* eta-AuSn4 (space group Ccce), (010) surface, 11.7 Å film: DFT-HSE06 vacuum work function 4.08 eV
* rhombohedral perovskite GaLaO₃, Nd-for-La substitution (NdLa), doped with 12.5% neodymium: PBEsol+SOC cell spin magnetic moment 2.946 μ_B, maximum atom-resolved spin moment 2.791 μ_B, maximum on-site orbital magnetic moment (absolute value) 3.098 μ_B
* orthorhombic STe₂Zn₃ (space group #44), (100) slab, thickness t = 12.4 Å: WC (remark: doubtful: it includes the strain energy of another functional's geometry) surface energy γ 0.39 J/m^2
* orthorhombic NiRh₃ (space group #47), (110) slab, thickness t = 6.5 Å: HSEsol (remark: doubtful) vacuum work function 4.99 eV
* orthorhombic Cd₂SeTe₂Zn (space group #36), (100) slab, thickness t = 13.2 Å: sX-LDA calculated bandgap 1.94 eV
* orthorhombic CaGa₂Mg₅ (space group #71): BEEF-vdW DOS near EF (about ±0.2 eV) 0.383 states/eV per atom
* triclinic Cl₅LiPbSn (space group #1): DFT-HSE06 calculated bandgap 3.60 eV
* orthorhombic AlHf₂Nb (space group #63): DFT-PBEsol DOS near EF (about ±0.2 eV) 0.795 states/eV per atom, isotropic shear modulus μ (Hill approximation) 51.20 GPa, E_VRH 135.7 GPa, ν (Hill average) 0.325, polycrystalline longitudinal sound velocity 4.332 km/s, vt (polycrystal) 2.205 km/s
* rhombohedral BiCl₆Li₂Rb (space group #148), (112̄0) slab, thickness t = 13.1 Å: HISS (remark: doubtful: the cells may differ in a second way, such as a distortion that only some of them made, so their differences needn't come from the stated change) VBM depth below vacuum 8.07 eV
* orthorhombic CuSe₃TlZr (space group #63), neutral Se vacancy (VSe) (4-fold site), 36-atom host supercell: DFT-r2SCAN avg. 1NN radial relaxation around the defect (+ outward, − inward) -0.265 angstrom, largest host-atom relaxation distance 0.730 angstrom
* trigonal Co₈InZr₃ (space group #156), Pd-for-Co substitution (PdCo) (site 2 of 4), 1 out of 24: N12 DOS near EF (about ±0.4 eV) 1.318 states/eV per atom, electron spin polarization in an energy window around EF -30.89 %, cell spin magnetic moment 14.07 μ_B, maximum atom-resolved spin moment 0.812 μ_B
* tetragonal Co₃Pt₅ (space group #123), (110) slab, thickness t = 7.6 Å: DFT-r2SCAN net magnetization 1.01 μB per atom